Computed values

## reduced-density amorphous SiO₂, reaction Si-O + NH3 → Si-NH2 + H-O of one molecule with one Si-O bond, at one 1.63 Å bond picked for a low transition state and for a low product, with the attacked Si bonded to 4 O, and the leaving O to 2 Si at an angle of 160° to the bond, in the product
r2SCAN+rVV10 results
remark: the glass is a bond-switching model
r(Si_attacked–O_leaving): 3.26 angstrom
distance between the attacked Si and the N of the molecule: 1.70 angstrom
d(N_molecule–H_transferred): 1.75 angstrom
distance d(O–H) between the leaving and transferred atoms: 0.99 angstrom